First-principles data

bare Mo(110) surface, reaction Si(OH)(OtBu)3 → Si(OH)(OtBu)2* + OtBu* (Si(OH)(OtBu)3 = tris(tert-butoxy)(hydroxy)silane) at a full inhibitor layer of butanethiol (bound by BuSH → C4H9S* + ½ H2; 5.9 per nm²), 1.54 nm² supercell, gas pressure 10 Pa | transition-state theory on r2SCAN+rVV10 (remark: not checked against measurements; a structure isn't fully relaxed; a surface atom is drawn up, over an unknown barrier; from a constrained structure, not a true saddle; with estimated vibrations) | log10 of the prefactor of the reaction from the adsorbed state in s⁻¹ (250 °C): 11.8 | log10 of the rate constant of the reaction from the adsorbed state in s⁻¹ (250 °C): -88.5
adsorbate-free (111) surface of CoSi2 whose outermost trilayer is Si-Co-Si, tricarbonyl(trimethylenemethane)ruthenium adsorbed on a full inhibitor layer of (dimethylamino)trimethylsilane (bound by SiMe3(NMe2) → SiC5H14N* + H*; 2.7 per nm²), less one molecule per cell,, 1.10 nm² surface unit cell | transition-state theory on rev-vdW-DF2//r2SCAN+rVV10 (remark: not checked against measurements; with estimated vibrations) | Arrhenius activation energy of molecular desorption (250 °C): 0.53 eV | log10 of the rate constant of molecular desorption in s⁻¹ (150 °C): 11.2 | log10 of the rate constant of molecular desorption in s⁻¹ (250 °C): 12.4
bare Ru(0001) surface, reaction Rh(acac)3 → C15H20O6Rh* + H* (by C-H scission; Rh(acac)3 = tris(acetylacetonato)rhodium), 1.57 nm² surface unit cell | optB88-vdW//r2SCAN+rVV10 (remark: r2SCAN+rVV10 missed its lab check on barriers; crowded by its periodic images; the adsorbed molecule has a nearly broken bond) | activation barrier (from the adsorbed state): 0.89 eV
Si0.5Ge0.5(100) carrying OH on the Si and H on the Ge of each dimer, alternately on either side of the row, MoF6 adsorbed, 1.22 nm² supercell, gas pressure 10 Pa | transition-state theory on optB88-vdW//r2SCAN+rVV10 (remark: not checked against measurements; an electron probably moves on adsorption; one random arrangement of the alloy) | log10 of the equilibrium fractional coverage by the intact molecule, ignoring reactions (250 °C): -1.6
model Ru native oxide: disordered RuO2 overlayer on Ru(0001), 3.8 OH per nm², reaction C2H3O2* + H2 → AcOH + H* at a full inhibitor layer of acetic acid (bound by AcOH + OH* → C2H3O2* + H2O; 3.8 per nm²), 1.57 nm² surface unit cell | r2SCAN+rVV10 (remark: one patch of a glass that a learned potential made) | H-O distance at the transition state (a bond that the reaction forms): 1.13 Å | H-H distance at the transition state (a bond that the reaction breaks): 1.10 Å | O-Ru distance at the transition state (a bond that the reaction breaks, shorter of two): 2.14 Å | O-Ru distance at the transition state (a bond that the reaction breaks, longer of two): 2.29 Å | lower bound on the transition state's imaginary frequency: 417 cm-1 | zero-point correction to the transition-state energy (relative to the separated reactants): 0.09 eV
a-Si2N2O with NH2, OH and NH surface densities of 1.7, 3.4 and 3.4 nm⁻², reaction O-H* + Hf(OtBu)4 → O-Hf(OtBu)3* + tBuOH (Hf(OtBu)4 = tetrakis(tert-butoxo)hafnium), 1.18 nm² supercell, gas pressure 10 Pa | transition-state theory on r2SCAN+rVV10 (remark: this method missed its lab check on sticking probabilities; a lower, reacted state exists; crowded by its periodic images; its edge-sharing tetrahedra may be unusually reactive; one patch of a glass that a learned potential made; the slab has a lower form) | log10 of the net rate per site in s⁻¹, ignoring competing reactions (150 °C): 4.1 | log10 of the net rate per site in s⁻¹, ignoring competing reactions (250 °C): 3.3 | log10 of the net rate per site in s⁻¹, ignoring competing reactions (350 °C): 1.9 | log10 of the net rate per site in s⁻¹, ignoring competing reactions (450 °C): 0.8
NiAl(110) (clean surface), reaction [C4H9S]* + Hf(NMe2)4 → NMe2* + [C4H9S]Hf(NMe2)3 (Hf(NMe2)4 = tetrakis(dimethylamido)hafnium) at a full inhibitor layer of butanethiol (bound by BuSH → C4H9S* + ½ H2; 6.5 per nm²), less one molecule per cell,, 0.92 nm² supercell, gas pressure 10 Pa | transition-state theory on r2SCAN+rVV10 (remark: not checked against measurements; a lower path may exist; a surface atom is drawn up, over an unknown barrier; an inhibitor lifts off the surface, over an unknown barrier; from a constrained structure, not a true saddle; the reference layer relaxed to a lower form; with estimated vibrations) | Arrhenius activation energy of the reaction from the adsorbed state (250 °C): 3.58 eV | log10 of the prefactor of the reaction from the adsorbed state in s⁻¹ (250 °C): 8.5 | log10 of the rate constant of the reaction from the adsorbed state in s⁻¹ (250 °C): -25.9 | log10 of the reaction probability per collision (250 °C): -37.9
OH-terminated amorphous HfO2 (6.7 OH nm⁻²), reaction Hf(NMe2)4 → HfC8H24N4(H)* (in which the surface's O-H bond parts, with what it took from the surface in brackets; Hf(NMe2)4 = tetrakis(dimethylamido)hafnium) at a full inhibitor layer of phenylphosphonic acid (bound by PhPO3H2 + OH* → PC6H5O3* + H* + H2O; 3.3 per nm²), less one molecule per cell,, 1.19 nm² supercell, gas pressure 10 Pa | transition-state theory on r2SCAN+rVV10 (remark: not checked against measurements; from a constrained structure, not a true saddle; one patch of a glass that a learned potential made; the top may be a constrained point on the way into the layer; with estimated vibrations) | log10 of the prefactor of the reaction from the adsorbed state in s⁻¹ (250 °C): 7.5 | log10 of the rate constant of the reaction from the adsorbed state in s⁻¹ (250 °C): 3.3
amorphous MoO3 with 4.1 OH/nm² (model of the native oxide on Mo), bis(ethylcyclopentadienyl)ruthenium adsorbed on a full inhibitor layer of pyridine (bound by pyridine → C5H4N* + H*; 2.0 per nm²), less one molecule per cell,, 1.46 nm² surface unit cell | optB88-vdW//r2SCAN+rVV10 (remark: not checked against measurements; one patch of a glass that a learned potential made) | molecular adsorption energy (negative if bound): -1.18 eV
bare Cu(111), reaction HfCp2Me2 → HfC11H13* + CH3* (HfCp2Me2 = bis(cyclopentadienyl)dimethylhafnium) at a full inhibitor layer of pyridine (bound by pyridine → C5H4N* + ½ H2; 4.7 per nm²), 1.48 nm² cell, gas at 10 Pa | transition-state theory on r2SCAN+rVV10 (remark: not checked against measurements; a structure isn't fully relaxed; a surface atom is drawn up, over an unknown barrier; from a constrained structure, not a true saddle; the final products' energy is unknown; the inhibitors move aside, over an unknown barrier; with estimated vibrations) | log10 of the net rate per site in s⁻¹, ignoring competing reactions (150 °C): -56.9 | log10 of the net rate per site in s⁻¹, ignoring competing reactions (250 °C): -46.4 | log10 of the net rate per site in s⁻¹, ignoring competing reactions (350 °C): -39.2
bare W(110) surface, bis(tert-butylimido)bis(dimethylamido)molybdenum adsorbed on a full inhibitor layer of aniline (bound by aniline → C6H6N* + ½ H2; 2.7 per nm²), 1.48 nm² supercell, gas pressure 10 Pa | transition-state theory on optB88-vdW//r2SCAN+rVV10 (remark: not checked against measurements; with estimated vibrations) | log10 of the equilibrium fractional coverage by the intact molecule, ignoring reactions (250 °C): -4.4
TiN(111):F (one F in each N site of the next layer to grow), bis(ethylcyclopentadienyl)ruthenium adsorbed, 0.93 nm² surface unit cell | r2SCAN+rVV10 | shortest distance from the molecule's H to the surface's F: 2.38 Å | net Bader charge of the adsorbed molecule: 0.05 e
wurtzite CoO(0001) with 5.7 bridging OH per nm² (a model of cobalt's native oxide), reaction Ru(tmm)(CO)3 → C7H5O3Ru* + H* (by C-H scission, and then H2O leaves to the gas; Ru(tmm)(CO)3 = tricarbonyl(trimethylenemethane)ruthenium) at a full inhibitor layer of ethanol (bound by EtOH + OH* → C2H5O* + H2O; 5.7 per nm²), less one molecule per cell,, 1.40 nm² cell, gas at 10 Pa | transition-state theory on rev-vdW-DF2//r2SCAN+rVV10 (remark: not checked against measurements; from a constrained structure, not a true saddle; the inhibitors move aside, over an unknown barrier; this method nearly closes the oxide's gap; with estimated vibrations) | Arrhenius activation energy of the reaction from the adsorbed state (250 °C): 2.01 eV | log10 of the rate constant of the reaction from the adsorbed state in s⁻¹ (250 °C): -6.4 | log10 of the reaction probability per collision (250 °C): -22.8
amorphous Al2O3 with 7.2 OH per nm², reaction MoCl5 → MoCl5* (between the inhibitors) at a full inhibitor layer of bis(dimethylamino)dimethylsilane (bound by SiMe2(NMe2)2 + H* → SiC4H12N* + C2H7N; 1.8 per nm²), 1.11 nm² cell, gas at 10 Pa | transition-state theory on HSE06-D3(BJ)//r2SCAN+rVV10 (remark: not checked against measurements; from a constrained structure, not a true saddle; its electronic state is in doubt; one patch of a glass that a learned potential made; the slab has a lower form; the top may be a constrained point on the way into the layer; with estimated vibrations) | Arrhenius activation energy of the reaction from the adsorbed state (400 °C): 0.19 eV | log10 of the reverse rate constant in s⁻¹ (400 °C): 0.6 | log10 of the forward rate per site in s⁻¹, ignoring the reverse reaction (400 °C): 2.1
amorphous WO3 with 4.1 OH per nm² (a model of tungsten's native oxide), reaction MoCl5 → MoCl4* + Cl* at a full inhibitor layer of 3-hexyne (bound by hexyne + H* → C6H11*; 2.7 per nm²), less one molecule per cell,, 1.46 nm² cell, gas at 10 Pa | transition-state theory on optB88-vdW//r2SCAN+rVV10 (remark: not checked against measurements; one patch of a glass that a learned potential made; with estimated vibrations) | log10 of the rate constant of the reaction from the adsorbed state in s⁻¹ (400 °C): 6.4
bare Rh(111) surface, reaction [C5H14NSi]* + Ru(EtCp)2 → EtCp* + [C5H14NSi]Ru(EtCp)* (Ru(EtCp)2 = bis(ethylcyclopentadienyl)ruthenium) at a full inhibitor layer of (dimethylamino)trimethylsilane (bound by SiMe3(NMe2) → SiC5H14N* + ½ H2; 2.0 per nm²), 0.99 nm² surface unit cell | rev-vdW-DF2//r2SCAN+rVV10 (remark: not checked against measurements; crowded by its periodic images; from a constrained structure, not a true saddle; its electronic state is in doubt; r2SCAN+rVV10's magnetism here may be an artefact) | activation barrier (from the adsorbed state): 6.21 eV
a-Si3N4 surface bearing 4.3 NH2 groups and 4.3 NH groups per nm², tetrakis(dimethylamido)hafnium adsorbed on a full inhibitor layer of octylphosphonic acid (bound by OctPO3H2 + NH2* → PC8H18O3* + NH3; 4.3 per nm²), 1.16 nm² surface unit cell | rev-vdW-DF2//r2SCAN+rVV10 (remark: not checked against measurements; one patch of a glass that a learned potential made; the slab has a lower form) | molecular adsorption energy (negative if bound): -0.52 eV
bare Co(0001) surface, H2 adsorbed on a full inhibitor layer of 3-hexyne (bound by hexyne → C6H9* + ½ H2; 3.4 per nm²), 1.47 nm² surface unit cell | transition-state theory on rev-vdW-DF2//r2SCAN+rVV10 (remark: r2SCAN+rVV10 missed its lab check on layers' densities and losses) | log10 of the rate constant of molecular desorption in s⁻¹ (150 °C): 12.3 | log10 of the rate constant of molecular desorption in s⁻¹ (250 °C): 12.2 | log10 of the rate constant of molecular desorption in s⁻¹ (350 °C): 12.2 | log10 of the rate constant of molecular desorption in s⁻¹ (450 °C): 12.1
hydroxylated monoclinic ZrO2(-111), with 4.5 bridging OH per nm², carrying the product of O-H* + MoCp2H2 → O-MoH2(C5H5)* + CpH, reaction MoH2(C5H5)* + H2 → MoH3(C5H5)* + H* (with that H on an atom that held the fragment), 1.33 nm² surface unit cell | optB88-vdW//r2SCAN+rVV10 (remark: not checked against measurements) | reaction energy (from the separated reactants to the adsorbed products): -0.40 eV
OH-passivated 4H-SiC(0001) (one Si–OH bond per topmost Si), reaction O-H* + Mo(PhEt)2 → O-Mo(PhEt)(PhEt·H)* (Mo(PhEt)2 = bis(ethylbenzene)molybdenum), 0.98 nm² supercell, gas pressure 10 Pa | transition-state theory on r2SCAN+rVV10 (remark: this method missed its lab check on sticking probabilities; a lower path may exist; an electron probably moves on adsorption; crowded by its periodic images; on the hexagonally stacked one of this polytype's two terraces; the path runs on past a lower product; the product can fall back, so it assumes a further step that takes 1 s; with estimated vibrations) | log10 of the net rate per site in s⁻¹, ignoring competing reactions (150 °C): -29.5 | log10 of the net rate per site in s⁻¹, ignoring competing reactions (250 °C): -26.5 | log10 of the net rate per site in s⁻¹, ignoring competing reactions (350 °C): -24.5 | log10 of the net rate per site in s⁻¹, ignoring competing reactions (450 °C): -23.0
bare NiSi(010), in the setting Pnma, whose b is the shortest axis, reaction Hf(NMe2)4 → C8H23HfN4* + H* (by C-H scission; Hf(NMe2)4 = tetrakis(dimethylamido)hafnium) at a full inhibitor layer of aniline (bound by aniline → C6H6N* + H*; 2.7 per nm²), less one molecule per cell,, 1.13 nm² cell, gas at 10 Pa | transition-state theory on r2SCAN+rVV10 (remark: not checked against measurements; an unconfirmed saddle; assumes that the H is carried off; the slab has a lower form; with estimated vibrations) | log10 of the net rate per site in s⁻¹, ignoring competing reactions (150 °C): -8.0 | log10 of the net rate per site in s⁻¹, ignoring competing reactions (250 °C): -8.0 | log10 of the net rate per site in s⁻¹, ignoring competing reactions (350 °C): -8.0
distorted cubic TaN(100), bare, reaction MoO2(acac)2 → C10H13MoO6* + H* (by C-H scission, on the surface's metal atoms; MoO2(acac)2 = bis(acetylacetonato)dioxomolybdenum), 1.54 nm² supercell, gas pressure 10 Pa | transition-state theory on r2SCAN+rVV10 (remark: this method missed its lab check on sticking probabilities; a structure isn't fully relaxed; assumes that the H is carried off; crowded by its periodic images; its electronic state is in doubt; other bonds change too; the adsorbed molecule has a nearly broken bond; the ideal slab's distortion is peculiar to this cell) | log10 of the net rate per site in s⁻¹, ignoring competing reactions (150 °C): 4.2 | log10 of the net rate per site in s⁻¹, ignoring competing reactions (250 °C): 4.1 | log10 of the net rate per site in s⁻¹, ignoring competing reactions (350 °C): 4.1 | log10 of the net rate per site in s⁻¹, ignoring competing reactions (450 °C): 4.0
OH-terminated hexagonal La2O3(0001) at a coverage of 10.0 OH nm⁻², reaction [C6H6N]* + HfCl4 → Cl* + [C6H6N]HfCl3 at a full inhibitor layer of aniline (bound by aniline + OH* → C6H6N* + H2O; 3.3 per nm²), 1.20 nm² supercell, gas pressure 10 Pa | transition-state theory on r2SCAN+rVV10 (remark: not checked against measurements; from a constrained structure, not a true saddle; in the adsorbed product the ligand only bridges to the surface; other bonds change too; the constraint may raise the top; the products lie above the transition state; the slab has a lower form; the surface has many forms, and lower ones may exist; with estimated vibrations) | log10 of the reverse rate constant in s⁻¹ (250 °C): 5.5
bare C54-phase TiSi2(001), reaction Hf(NMe2)4 → C8H23HfN4* + H* (by C-H scission; Hf(NMe2)4 = tetrakis(dimethylamido)hafnium) at a full inhibitor layer of butanethiol (bound by BuSH → C4H9S* + H*; 5.1 per nm²), less one molecule per cell,, 1.57 nm² supercell, gas pressure 10 Pa | transition-state theory on rev-vdW-DF2//r2SCAN+rVV10 (remark: not checked against measurements; a product has no bond to the surface, and might desorb; an unconfirmed saddle; assumes that the H is carried off; the slab has a lower form; with estimated vibrations) | log10 of the net rate per site in s⁻¹, ignoring competing reactions (150 °C): -25.6 | log10 of the net rate per site in s⁻¹, ignoring competing reactions (250 °C): -22.1 | log10 of the net rate per site in s⁻¹, ignoring competing reactions (350 °C): -19.7